a single adsorbed Pt atom on Pt(111) with I coadsorbed at 0.25 ML was studied in PBEsol (remark: the added element's arrangement is assumed), where its distance to the nearest I atom (at the easiest hop's saddle) equals 2.60 Å, its height above the clean surface's outermost atom (at the easiest hop's saddle) equals -0.07 Å, its Bader charge (at the easiest hop's saddle) equals -0.16 e and its magnitude of its Hirshfeld spin moment (at the easiest hop's saddle) equals 0.00 μB. Within one-shot HSE06 on r2SCAN+rVV10 orbitals and geometries, a free-standing (100) slab of polar orthorhombic (Pca21) Hf0.5Zr0.5O2 with 6 cation layers (P along c, Hf and Zr in alternate planes, 1×2 periodicity, bare slab, doping 2 Sc_Hf and 1 V_O per 51 Å², dopant sites in the second cation plane from the face with the lower vacuum level before doping) (remark: not checked against measurements; the doped film is only metastable) is found to have a solution energy (taking up bixbyite Sc2O3 and giving off monoclinic HfO2) of 0.476 eV per Sc. Within rev-vdW-DF2, the reaction Al(CH3CH(CH2)CH3)3* → Al(CH3CH(CH2)CH3)2* + CH3CH(CH2)CH3* on Al/Ni-terminated NiAl(110) precovered with 6.1 Cl per nm² (1.64 nm² cell) (remark: the saddle has no imaginary mode on a rigid slab; the layer rearranges into a higher form than its reference, and a lower one may exist; the search may have missed a lower arrangement of the layer; the saddle is mainly another motion than the bond's breaking) is found to have a Al-C distance in the transition state (breaking bond) of 2.67 Å, a net Bader charge on the adsorbate in the transition state of -0.03 e and a zero-point correction to the forward barrier of 0.05 eV. a free-standing (101) film of 6 cation layers cut from tetragonal (P42/nmc) Hf0.5Zr0.5O2 (indexed on a 3.6 × 3.6 × 5.2 Å cell, Hf and Zr in alternate planes, bare, doped with 2 Nd for Hf and 1 O vacancy per 45 Å² cell, dopants in the second cation layer) was studied in r2SCAN on r2SCAN+rVV10 geometries (remark: the same calculation in r2SCAN+rVV10 missed its lab check; the doped film is only metastable; includes the doped film's leaving its phase with the dopants in the middle), where its segregation energy from the film's middle (negative if favorable) equals -0.070 eV per Nd. Zn/V(110), single adatom at a close-packed step was studied in transition-state theory on r2SCAN+rVV10 with PBEsol's prefactor (remark: this method missed its lab check on barriers; the program warned about an electronic state; the prefactor is assumed, and may be tenfold off), where its rate per path of descending the step by exchange (25 °C) equals 31000 s⁻¹, its rate per path of descending the step by exchange (100 °C) equals 1.1e+06 s⁻¹, its rate per path of descending the step by exchange (250 °C) equals 6e+07 s⁻¹ and its rate per path of descending the step by exchange (400 °C) equals 5.6e+08 s⁻¹. Within PBEsol, a single Au atom adsorbed at an A-type, square-microfaceted step of Hf(0001) (remark: the same calculation in r2SCAN+rVV10 missed its lab check on metal adatoms) is found to have an adsorption energy at the step's foot, from the free atom (negative if bound) of -5.248 eV. An ordered monolayer of the carboxylic acid C7H5F9O2 (R-COOH → RCOO* + ½ H2, R = 1H,1H,2H,2H-perfluorohexyl) on bare Cu(100) was studied in optB88-vdW on rev-vdW-DF2 geometries (remark: this kind of calculation missed its lab check), where its packing density with the lowest energy per molecule (out of 2.25, 2.63 and 3.16) equals 2.25 molecules/nm². Within r2SCAN, Fe diffusing by the vacancy mechanism in cubic Ag in Fm-3m (substitutional on the Ag site, paired with V_Ag) (remark: this method missed its lab check on differences between solutes) is found to have an activation energy of diffusion with equilibrium vacancies of 1.52 eV and an activation energy of diffusion at a fixed vacancy concentration of 0.68 eV. Within RPBE ΔSCF on r2SCAN+rVV10 geometries, a C atom (bonded to 3 H and Zn; one of 2 alike) of intact adsorbed ZnMe2 on bare, unpassivated (100) TiN (0.86 nm⁻² coverage) (remark: its lab check passed, but had no case like this; the hole is probably overscreened in this small cell) is found to have a core-level C 1s binding energy (from the Fermi level, calibrated to one measured line) of 284.44 eV. Within PBE0-D3(BJ)//ωB97X-D3(BJ), the production of NC4H8⁻ plus BCl2 by dissociative attachment of a free electron to vapor-phase BCl2(NC4H8) (ligand: pyrrolidino) (remark: not checked against measurements) is found to have a thermochemical threshold energy at 0 K of 4.80 eV. The F-C pair (FO–CO) in baddeleyite (ZrO2) (charge 0, spin 1/2, on the O site with 4 Zr at a mean 2.21 Å and the O site with 3 Zr at a mean 2.09 Å, about C1 symmetry, nucleus: Zr with 5 O at 2.03 to 2.30 Å, 1 C at 2.20 Å and 1 F at 2.35 Å, 2.2 Å from the atom with the most spin) was studied in DD-PBE0 on HSE06 geometries (remark: this charge is never the stable one; the sign means little, as η is near 1), where its quadrupole coupling eQVzz/h of ⁹¹Zr equals -41.2 MHz. Within r2SCAN, hexagonal B2 Zr1 in P6/mmm (AlB2-type, uniaxial tension along [10-10], other stress components relaxed) is found to have a distance between the B-B neighbours that the load stretches most (at 10% tensile strain) of 2.160 Å and a distance between the B-B neighbours that the load stretches most (at 12.5% tensile strain) of 2.287 Å.